compound & space group & method & interband ε2 (3 eV) & interband ε2 (5 eV) \\
\hline
Hf$_{2}$Pd$_{2}$In & P4/mbm, no. 127 & DFT (r2SCAN) & 14 & 10 \\
Sr3Ga2Sn4 & C2/m & DFT (r2SCAN) & 18 & 5.3 \\